Computed values

[HSE06 ΔSCF] a-Al2O3/a-InGa3Zn2O8 stack, In atom (bonded to 6 O at 2.06 to 2.34 Å; 5.2 Å into the amorphous InGa3Zn2O8 from the interface) in a stack (remark: atoms' shifts narrowly missed their lab check; one small model of the interface): In 3d core-level shift with respect to the mean binding energy in the a-InGa3Zn2O8 interior = -0.37 eV
[r²SCAN+rVV10//rev-vdW-DF2] Mo(cyclo[CCHCHCHCH]) adsorbed on Si-terminated tetragonal MoSi2(112) (remark: the same calculation in rev-vdW-DF2 missed its lab check): formation energy E_f with respect to solid molybdenum and gaseous CH4 and H2 = 4.54 eV
[PBEsol on rescaled r²SCAN geometries] cubic Cu (copper) in Fm-3m, No. 225, F_Cu–P_Cu defect pair, 108-site supercell, 3.05 Å apart, on lattice sites 2.53 Å apart, sharing no host neighbours (remark: the same calculation in r2SCAN missed its lab check on indium's pairs in Cu and Ag): pair binding energy (positive when binding is favorable) = 0.269 eV
[r2SCAN meta-GGA] a-In-Ga-Zn-O (In:Ga:Zn = 1:1:2) containing an O_i defect, at a site where it rests at charge 0 as a peroxide ion, with O bonded to Ga at 1.97 Å, Ga at 2.05 Å, and O bonded to Ga at 1.92 Å, Zn at 1.95 Å, Fermi level at the conduction band minimum, against ½O2 (remark: a learned potential made the glass; not checked against measurements, and a related check on crystals missed; one site in one model): formation energy in charge state 0 = 0.65 eV